Computed values

crystal; case; theory; remark; energy of the transition state relative to the neutral passivated site alone and an electron at the conduction edge of Si [eV]
Si4O5N2 layer on Si(001); Si dangling bond (backed by three Si, a centre of the Pb family) near the interface, 0.9 Å into the Si from interface 1, total charge -1, reaction: Si-H → bare Si + H in a nearby bond; r2SCAN; "one path at one site in one model; an end point may not be fully relaxed; more than one step, with one saddle converged; the same calculation in HSE06 missed its lab check"; 2.74